DFT results

We ran r2SCAN on Cu2HfTeSe2 (C2/m) and found that its calculated least direct gap with spin-orbit coupling is 0.38 eV.

We ran r2SCAN on KScTe2O8 (C2/c) and found that its calculated least direct gap with spin-orbit coupling is 2.76 eV.

We ran r2SCAN on KAgRe2O8 (C2/m) and found that its calculated least direct gap with spin-orbit coupling is 2.88 eV.

When Ca5Al2Sb6 (Pbam) is calculated with r²SCAN+rVV10, the calculated least direct gap with spin-orbit coupling is 0.31 eV. When it is measured, the optical gap is 0.65 eV (Ca5Ga2As6 type, optical absorption).

When Sc2S2ICl (Pmm2) is calculated with r²SCAN+rVV10, the calculated least direct gap with spin-orbit coupling is 1.90 eV.

When Cs2PbHgO4 (C2) is calculated with r2SCAN, the calculated least direct gap with spin-orbit coupling is 1.85 eV.

When Ca2YSbO6 (R3) is calculated with r2SCAN, the calculated least direct gap with spin-orbit coupling is 4.86 eV.

When Na2LiTlCl6 (R3) is calculated with r²SCAN+rVV10, the calculated least direct gap with spin-orbit coupling is 3.07 eV.

We ran r²SCAN+rVV10 on Ag3I2Cl (P3m1) and found that its calculated least direct gap with spin-orbit coupling is 1.13 eV.

When Cs2RbInSb2 (Ibam) is calculated with r²SCAN+rVV10, the calculated least direct gap with spin-orbit coupling is 1.07 eV.

When AgHfVO5 (C2/c) is calculated with r2SCAN, the calculated least direct gap with spin-orbit coupling is 2.33 eV.

We ran r²SCAN+rVV10 on Rb2AuTaSe4 (Fddd) and found that its calculated least direct gap with spin-orbit coupling is 2.13 eV.

When ZnSnF6 (P-31c) is calculated with r2SCAN, the calculated least direct gap with spin-orbit coupling is 4.63 eV.

When C6H16GeI2P2 (P-1) is calculated with r²SCAN+rVV10, the calculated least direct gap with spin-orbit coupling is 2.91 eV.

We ran r²SCAN+rVV10 on C30H28Cl2N4O2Pt (P-1) and found that its calculated least direct gap with spin-orbit coupling is 2.39 eV.

We ran r2SCAN on CaZnTeO5 (C2/c) and found that its calculated least direct gap with spin-orbit coupling is 2.65 eV.